Computed values

Calculations on AlBNAs (R3m) (-2.25% biaxial strain in the (0001) plane, other dimensions held) with PBEsol yield a strain energy per atom of 17.09 meV per atom and a ⟨σ_∥⟩ (tension positive) of -10.06 GPa.
With GFN1-xTB (tight binding), we obtain for WMo3S8 (Imm2, No. 44) (uniaxially strained by -2% along [001]) (remark: doubtful: it relaxed to a cell whose proportions differ from the given one's by over 8%) a strain energy per atom of 3.471 meV per atom and a σ_uniaxial (tensile > 0) of -3.212 GPa.